## Zr2TiSnS5Se3, sheet
PBE+SOC results
remark: doubtful: it includes the strain energy of another functional's geometry
mixing energy relative to isostructural Zr2Sn2S5Se3 and Zr2Ti2S5Se3 sheets: 8.077 meV per atom